Calculated properties

Within HLE17, N substituting for C (next to 6 Ti) in TaNb4Ti2C7 (space group R-3m) (14.3% N) is found to have an average DOS within approximately ±0.4 eV of the Fermi level of 0.398 states/eV per atom.
A (110)-oriented surface of Ca-La-Zn-In compound CaLaZnIn (space group No. 216) (8.0 Å thick layer) was studied in vdW-DF3-opt1 (remark: doubtful), where its average DOS within approximately ±0.2 eV of the Fermi level equals 0.653 states/eV per atom.
A neutral Sr vacancy (14-fold site) in Sr3CaZn2 (space group P4/mmm) (24-atom cell) was studied in DFT-PBEsol, where its average DOS within approximately ±0.4 eV of the Fermi level equals 0.926 states/eV per atom.
A (010)-oriented surface of hafnium titanium silicide HfTiSi (space group No. 62) (9.1 Å thick layer) was studied in DFT-PBEsol, where its surface energy per unit area equals 2.36 J m-2.
A neutral Au vacancy in AuAlS2 (space group R-3m) (64-atom cell, from the pure elements) was studied in WC (remark: doubtful: it includes the strain energy of another functional's geometry), where its defect formation energy equals 0.98 eV.
As substituting for Te in Cu2CdSnSe2Te2 (space group Fmm2) (1 in 8) was studied in DFT-r2SCAN, where its average DOS within approximately ±0.4 eV of the Fermi level equals 0.277 states/eV per atom.
Ba3Se2Po(10-10) surface (space group No. 164) (16.4 Å thick layer) was studied in PET-MAD-S 1.6+D3(BJ) (machine-learned potential), where its surface energy per unit area equals 0.94 J m-2.
Within PET-OMat-S (machine-learned potential), ordered Ni2BiSbAs1.5P0.5 (space group No. 1) is found to have a G_VRH of 38.15 GPa, an E_VRH of 100.9 GPa, a highest phonon frequency at q = 0 for the cell used in the calculation of 284.8 cm⁻¹, a mixing enthalpy with respect to P21 Ni2BiSbAs2 and P21 Ni2BiSbP2 of 0.523 meV/atom, a ν_VRH of 0.323 and an aggregate compressional wave velocity V_P of 4.134 km s⁻¹.
The (001) surface of BaPtIn2 (space group Cmcm) (12.0 Å film) was studied in PET-OMat-S (machine-learned potential), where its surface energy per unit area equals 0.60 J m-2.
Within DFT-r2SCAN, Sn(In) in TlSe-type In0.5Ga0.5Te (on 1 of 8 sublattice sites) is found to have an a-axis lattice constant of 8.561 Å, a unit-cell parameter c of 6.711 Å and a change in average atomic volume of -0.706 %.
A (100)-oriented surface of zirconium tungsten nitride Zr3W3N4 (space group No. 5) (7.8 Å thick layer) was studied in DFT-r2SCAN, where its surface energy per unit area equals 2.05 J m-2.
A (101)-oriented surface of Mn-Fe-Al compound MnFe2Al3 (space group No. 123) (8.1 Å thick layer) was studied in DFT-r2SCAN, where its average DOS within approximately ±0.2 eV of the Fermi level equals 0.486 states/eV per atom, its spin polarization P close to the Fermi level equals -16.59 % and its maximum local spin moment equals 3.651 μB.
Within DFT (LDA), neutral v(P) (site 1 of 2) in rubidium phosphide Rb2P3 (space group No. 69) (30-atom supercell, P-rich conditions) (remark: doubtful: it includes the strain energy of another functional's geometry) is found to have a defect formation energy of 1.35 eV.
Within DFT-r2SCAN, the calcium magnesium tin oxide CaMgSn2O6 (space group No. 146) is found to have a volume of 12.3 Å3/atom.
A (100)-oriented surface of calcium nickel germanide CaNiGe (space group No. 129) (12.4 Å thick layer) was studied in SCAN+rVV10, where its average DOS within approximately ±0.2 eV of the Fermi level equals 0.664 states/eV per atom.
Within r²SCAN+rVV10+SOC, the Ba-Ir-In compound BaIr2In5 (space group No. 71) is found to have an average DOS within approximately ±0.2 eV of the Fermi level of 0.484 states/eV per atom.